Calculated properties

Compound & Space group & Case & Method & Result \\
\hline
Au2Zn2In & P4/mbm & (100) surface, 11.7 Å film & PBEsol+SOC & surface energy γ 0.86 J/m² \\
AuIr$_2$Si$_2$ & I4/mmm & - & HISS+SOC & computed energy band gap 0.00 eV \\
Ga$_5$InSe$_5$S & Cm & neutral Se vacancy ($\mathrm{V_{Se}}$) (site 1 of 5), simulation box of 36 atoms & HSE06+D3(BJ) & computed largest gap near E$_F$ 0.940 eV; computed E$_{LUMO}$ − E$_{HOMO}$ 0.940 eV \\
Au$_2$Co$_3$Ta$_2$ & R$\bar{3}$m & - & MACE-MPA-0 (machine-learned potential) & elastic stiffness c44 50.87 GPa; VRH Poisson's ratio 0.346; isotropic aggregate V$_P$ 3.998 km s⁻¹; transverse sound velocity v$_t$ of the polycrystalline aggregate 1.940 km s⁻¹; Debye temperature derived from elastic moduli 261.8 K \\